formula, functional, remark, formation energy [eV/atom]
amorphous Mg0.57Si0.36Ti0.07OxNy (N/(N+O) = 0.1), DFT (r2SCAN), a learned potential made the glass, -2.752